According to GGA-PBEsol, MgCd2Hg3Se6 (space group P3m1) has a heat of formation of -0.48 eV/atom.
At the GGA-PBE level, BaSrTi2O6 (space group P4mm) (remark: doubtful) shows a hole effective mass m_h* harmonically averaged over directions of 1.276 m0.
According to GGA-PBEsol, KLiMn3O6 (space group #5) (at 4 GPa) has a d_max from O to its first coordination shell of 2.146 Å and a volumetric strain of -5.237 %.
According to DFT-LDA, SrSnO2 (space group P4mm) has a calculated electronic band gap of 1.05 eV.
According to GGA-PBEsol, PdNi3Ge2Si2 (space group #6) has a minimum first-shell coordination distance d_min of Si of 2.294 Å and a d_max from Si to its first coordination shell of 2.837 Å.
At the MS2 level, MnB4 (manganese tetraboride) (space group #58) (spins ferromagnetic) shows a DOS within ~0.4 eV of E_F of 0.126 states/eV per atom, a spin polarization near the Fermi level of -18.08 % and a highest spin moment of any atom of 0.623 μ_B.
According to WC, Mn3Se2 (space group #99) (+4.5% shear strain between [100] and [001]) (remark: doubtful) has a strain energy per atom of 2.597 meV/atom and a stress in shear of 1.163 GPa.
At the GGA-PBEsol level, cubic perovskite cesium calcium fluoride (space group #221) (+3% biaxial strain in the (001) plane) (remark: doubtful) shows a hole effective mass m_h* harmonically averaged over directions of 3.740 m0.